DFT results

DFT-r2SCAN gives the calcium nickel phosphide Ca<sub>2</sub>Ni<sub>6</sub>P<sub>3</sub> (#189) a perceptual lightness L* of 81, an a* coordinate in CIELAB color space of -1, a b* coordinate in CIELAB colour space of -1 and a CIELAB chroma C* of 2.